Calculated properties

* β-MoSi2, substitutional nitrogen on the silicon site (N(Si)): DFT (r2SCAN) d_min(N–Si), q = -1 1.72 Å, N displacement from the ideal lattice site, charge state -1 1.20 Å, d_min(N–Si), q = -5 1.74 Å, N displacement from the ideal lattice site, charge state -5 1.74 Å
* (Ba, Mo) co-doped monoclinic HfO2 (P21/c) with 6.25% Ba and 6.25% Mo on the cation sites, zero pressure, one Hf28Ba2Mo2O64 SQS: r²SCAN+rVV10 lattice angle β 97.5 deg, V/N_cation 35.70 Å^3